Calculated properties

| formula | space group | case | theory | remark | result | lab value |
|---|---|---|---|---|---|---|
| rhombohedral Y4ON3 | No. 166 | - | r²SCAN+rVV10 | - | mass per unit volume 5.99 g/cm^3; energy relative to competing phases 12 meV atom⁻¹; cohesive energy Ec 6.70 eV per atom; N(EF) 0.16 per eV per atom | - |
| ullmannite-type BiIrS | - | - | r²SCAN+rVV10 | - | mass per unit volume 12.30 g/cm^3; energy relative to competing phases -44 meV atom⁻¹; cohesive energy Ec 4.77 eV per atom | density 12.41 g/cm³ (pyrite type, 298 K, ordered, X-ray density) |
| rhombohedral Bi2Sb2Te7 | No. 166 | - | r²SCAN+D4 | - | mass per unit volume 6.96 g/cm^3; N(EF) 0.407 per eV per atom | - |
| cubic ordered Sr0.5Ca0.5Ni2 | No. 216 | - | r²SCAN | - | volume per atom 15.8 A^3/atom | - |
| Zr24IrO47 | P1 | - | r²SCAN | - | maximum local magnetic moment 0.37 μ_B; μ_0M_s 0.00 T; energy change from FM to the most stable non-FM ordering -2 meV per magnetic atom | - |
| triclinic Na7Ga9S16 | No. 1 | - | HSE06 | - | calculated smallest direct band-gap energy Eg,dir 3.63 eV; calculated Eg (with SOC) 3.02 eV | - |
| NaSiB3O7 | P21 | - | r²SCAN+rVV10 | - | mass per unit volume 2.98 g/cm^3; cohesive energy Ec 6.38 eV per atom | - |
| tetragonal FeNi8Ga3 | No. 123 | - | r²SCAN | - | shear modulus G 85 GPa; Young's modulus of elasticity 223 GPa | - |
| hexagonal Sc2Zr7N10 | No. 194 | (0001) surface | r²SCAN | - | vacuum work function 5.70 eV | - |
| Li4Zn5Ga2SiAs8 | P-42m | - | r²SCAN | - | volume per atom 19.2 A^3/atom | - |
| orthorhombic ZnAl2As2Te | No. 36 | - | DD-r²SCANH with spin-orbit coupling | - | calculated E_gap 2.48 eV | - |
| rhombohedral B8O | No. 160 | - | r²SCAN | - | net magnetic moment μ 0.00 μB/atom | - |
| zinc-blende AlP | F-43m | (110) surface | band alignment in G0W0 (on r²SCAN's bands) | - | E_vac − E_VBM at the G0W0 level 6.79 eV | - |
| tetragonal Mn3Ir3Pd2 | No. 99 | - | r²SCAN | - | shear modulus G 108 GPa; Young's modulus of elasticity 273 GPa | - |
| cubic Cs6MgGe8 | No. 205 | - | r²SCAN | - | volume per atom 42.8 A^3/atom | - |
| hexagonal CsZr2Nb14V9Cr12Si6Te2 | No. 187 | - | r²SCAN | - | net magnetic moment μ 0.00 μB/atom | - |
| monoclinic CaMgCdTe3 | No. 9 | (100) surface | r²SCAN+rVV10 | - | E_surf 0.37 J m⁻² | - |
| trigonal barium manganese tantalate | No. 164 | - | r²SCAN | - | mass per unit volume 7.68 g/cm^3; energy relative to competing phases -52 meV atom⁻¹; cohesive energy Ec 6.55 eV per atom | density 7.709 g/cm³ (perovskite, theoretical density from lattice constants) |
| triclinic Ni(HF2)3 | No. 2 | - | r²SCAN+U | - | formation energy -1.68 eV per atom | - |
| monoclinic NaCuHgHfO4 | No. 13 | - | HSE06 | - | net magnetic moment μ 0.00 μB/atom | - |
| monoclinic Sc8ThGe2S8 | No. 5 | (010) surface | r²SCAN | - | E_surf 0.88 J m⁻² | - |
| orthorhombic NbV3C2 | No. 74 | (010) surface | r²SCAN | - | E_surf 2.74 J m⁻² | - |
| triclinic Zr3TeO8 | No. 2 | (100) surface | r²SCAN | - | VBM depth below vacuum 5.84 eV | - |
| double perovskite calcium magnesium tungstate | - | (010) surface, against: GaN | HSE06, as a correction to r²SCAN | about 1.7 eV less on a face of like energy | ionisation energy calculated with HSE06 8.06 eV; depth of the HSE06 conduction band minimum below the vacuum level 3.11 eV | - |